| compound | space group | case | functional | remark | result | measured |
|---|---|---|---|---|---|---|
| Hf2 S4 Se2 Sn1 | Cm | - | SevenNet-0+D3(BJ) (machine-learned potential) | - | cell volume per atom 22 Å³/atom | - |
| PbGe5 | Cm | - | DFT-PBEsol | - | calculated band gap 0.0 eV | - |
| Li1 Pb1 Sb1 | F-43m | - | r2SCAN+D3(BJ) | - | cell volume per atom 31 Å³/atom | - |
| ordered Cd0.25Hg0.25Zn0.5Te | I-4 | - | r2SCAN0 | - | calculated Eg (direct) 2.168 eV | - |
| In2 S2 Sc1 Te2 | Cm | - | DFT-r2SCAN | - | lattice parameter a 13.54 Å; unit cell dimension b 3.974 Å; cell length c 7.119 Å; crystallographic density Dx 5.205 g/cm^3; mean nearest-neighbour distance 2.724 Å; conventional unit-cell parameter β 98.37 ° | - |
| ordered GaSe0.5S0.5 | P3m1 | uniaxial strain ε = +1% along [1-100] | r2SCAN+D4 | - | cell volume per atom 23 Å³/atom | - |
| ordered In0.75Al0.25Sb0.625As0.375 | Cm | - | PET-OMat-S (machine-learned potential) | - | ΘD (elastic) 221.5 K | - |
| Mg4AsPN6 | Cm | - | PET-OMAD-S (machine-learned potential) | - | polycrystalline transverse sound velocity 4.614 km/s; ΘD (elastic) 677.9 K | - |
| InAl3P3Sb | Pmm2 | +3% biaxial strain in the (001) plane | DFT-r2SCAN | - | strain energy 14.12 meV per atom; average in-plane stress (tensile positive) 3.076 GPa | - |
| Al6 Cu1 Rh1 | Cmmm | - | PET-OMAD-S (machine-learned potential) | - | incompressibility 104 GPa | - |
| Mo1 S4 Zr1 | Pm | - | DFT (LDA) | - | cell volume per atom 18 Å³/atom | - |
| ordered CaS0.5Te0.5 | R3m | - | PET-OMAD-S (machine-learned potential) | - | cell volume per atom 36 Å³/atom | - |
| rock-salt zinc telluride | - | - | DFT-r2SCAN | - | density of states within about 0.2 eV of the Fermi energy 0.463 states/eV per atom | - |
| Ag1 Ga2 Zr1 | P4/mmm | P = 6 GPa | DFT-r2SCAN | - | relative volume change -4.644 % | - |
| As1 Cd1 Ga1 Se1 | R3m | in the CdInAsSe lattice | DFT-HSE06 | - | calculated Eg (direct) 0.315 eV | - |
| gallium orthoarsenate | I41/amd | - | MS0 | - | electron effective mass 0.20 m0 | - |
| Ti6ZnSn2 | P-62m | - | PET-MAD-S 1.6 (machine-learned potential) | doubtful: it relaxed to a cell whose proportions differ from the given one's by over 8% | E_f -0.3 eV atom⁻¹ | - |
| C49-titanium disilicide | - | - | vdW-DF2 | - | density of states within about 0.2 eV of the Fermi energy 0.293 states/eV per atom | - |
| InGa2Al3N6 | P3m1 | - | DFT-PBEsol | - | cell volume per atom 12 Å³/atom | - |
| As2 Ba1 Ru1 Ti1 | I-4m2 | - | DFT-r2SCAN | - | density of states within about 0.2 eV of the Fermi energy 0.501 states/eV per atom; intraband plasma frequency ωp (isotropic average) 3.466 eV; intraband plasma energy for polarisation parallel to the basal plane 4.084 eV; c-axis Drude plasma frequency 1.636 eV; product of resistivity and electron mean free path, averaged over directions 19.26 10⁻¹⁶ Ω m²; basal-plane ρλ 13.94 10⁻¹⁶ Ω m² | - |
| ordered Hf0.5Zr0.5PtGa2 | Amm2 | - | MACE-MPA-0 (machine-learned potential) | - | cell volume per atom 17 Å³/atom | - |
| Au1 Ba1 P1 | P63/mmc | - | DFT-PBEsol | - | density of states within about 0.2 eV of the Fermi energy 0.153 states/eV per atom; product of resistivity and electron mean free path, averaged over directions 85.09 10⁻¹⁶ Ω m²; basal-plane ρλ 70.08 10⁻¹⁶ Ω m²; c-axis resistivity–mean free path product 148.9 10⁻¹⁶ Ω m² | - |
| ferroelectric sodium nitrite | - | P = 5 GPa | PET-OMat-S (machine-learned potential) | without LO-TO splitting | ω_max(Γ) 1336 1/cm | NaNO2 (ferroelectric, Imm2) at ambient pressure: highest zone-centre phonon 1320 cm⁻¹ (298 K, nu1 internal mode, A1; only TO frequencies listed) |
| Ga1 P1 Ta1 | P4/nmm | - | DFT-r2SCAN | - | cell volume per atom 16 Å³/atom | - |